## Fe3Ir8 (space group C2/m, no. 12), (100) slab, 8.1 Å thick film
PBEsol+SOC results
specific surface energy: 3.32 J m-2

## 4Hc-TaSe2, tin at the tantalum position (site 1 of 2), 1/12 substitution
r²SCAN results
remark: doubtful: it includes the strain energy of another functional's geometry
energy of substitution: 3.50 eV